DFT results

Within r2SCAN+rVV10, the etch step NF3(g) → F (on 1 Ga) + NF2 (on 1 As) (NF3 breaking its N-F bond) on bare (110) surface of GaAs (1.35 nm² slab model) is found to have a scissile F–N bond length in the transition structure of 1.58 Å and a transition-state imaginary frequency ν‡ (lower limit) of 274 cm^-1.